A Sc–Cl defect pair (ScZr–ClO) in baddeleyite (zirconia) (charge -1, spin 1/2, on the O site with 3 Zr at a mean 2.09 Å, about C1 symmetry, nucleus: Zr with 7 O at 2.03 to 2.30 Å, 4.0 Å from the atom with the most spin) was studied in DD-PBE0 on HSE06 geometries (remark: not checked against measurements), where its quadrupole coupling eQVzz/h of ⁹¹Zr equals -27.4 MHz.